Relaxed structures from a DFT study of a 6-layer stack of WSe2 in AbA BcB CaC BcB CaC AbA stacking; sites lettered from the bottom, anions in capitals

They can include metastable forms, forms that only their symmetry keeps from distorting, and reference structures, such as a clean host or a free molecule. Many lattices were held, and may come from another functional.

A free-standing sheet (12 Se and 6 W atoms), relaxed in r2SCAN+rVV10:
18
Lattice="2.8606 -1.6516 0 2.8606 1.6516 0 0 0 51" pbc="T T F"
Se 0 0 7.321
W 1.907 0 8.987
Se 0 0 10.656
Se 1.907 0 13.93
W 3.814 0 15.597
Se 1.907 0 17.265
Se 3.814 0 20.532
W 0 0 22.199
Se 3.814 0 23.866
Se 1.907 0 27.132
W 3.814 0 28.8
Se 1.907 0 30.468
Se 3.814 0 33.735
W 0 0 35.402
Se 3.814 0 37.07
Se 0 0 40.345
W 1.907 0 42.013
Se 0 0 43.68

A free-standing sheet (12 Se and 6 W atoms), relaxed in rev-vdW-DF2:
18
Lattice="2.857 -1.6495 0 2.857 1.6495 0 0 0 51" pbc="T T F"
Se 0 0 7.417
W 1.905 0 9.103
Se 0 0 10.791
Se 1.905 0 13.974
W 3.809 0 15.661
Se 1.905 0 17.35
Se 3.809 0 20.532
W 0 0 22.22
Se 3.809 0 23.907
Se 1.905 0 27.091
W 3.809 0 28.78
Se 1.905 0 30.468
Se 3.809 0 33.651
W 0 0 35.338
Se 3.809 0 37.027
Se 0 0 40.21
W 1.905 0 41.897
Se 0 0 43.584

A free-standing sheet (12 Se and 6 W atoms), relaxed in optB86b-vdW:
18
Lattice="2.855 -1.6483 0 2.855 1.6483 0 0 0 51" pbc="T T F"
Se 0 0 7.376
W 1.903 0 9.063
Se 0 0 10.752
Se 1.903 0 13.949
W 3.807 0 15.637
Se 1.903 0 17.327
Se 3.807 0 20.524
W 0 0 22.212
Se 3.807 0 23.9
Se 1.903 0 27.098
W 3.807 0 28.787
Se 1.903 0 30.476
Se 3.807 0 33.674
W 0 0 35.362
Se 3.807 0 37.051
Se 0 0 40.249
W 1.903 0 41.937
Se 0 0 43.625

A free-standing sheet (12 Se and 6 W atoms), relaxed in LDA:
18
Lattice="2.8167 -1.6262 0 2.8167 1.6262 0 0 0 51" pbc="T T F"
Se 0 0 7.76
W 1.878 0 9.429
Se 0 0 11.103
Se 1.878 0 14.179
W 3.756 0 15.851
Se 1.878 0 17.525
Se 3.756 0 20.61
W 0 0 22.282
Se 3.756 0 23.955
Se 1.878 0 27.043
W 3.756 0 28.716
Se 1.878 0 30.389
Se 3.756 0 33.476
W 0 0 35.148
Se 3.756 0 36.822
Se 0 0 39.899
W 1.878 0 41.571
Se 0 0 43.242
